Simulation summary

r²SCAN+U predicts that a neutral O vacancy in NiCr2GeO6 (R3) has an E_f(V_X) for the most electronegative element X of 5.22 eV and a total magnetic moment difference (cell with one vacancy minus perfect cell) of 0.00 Bohr magnetons.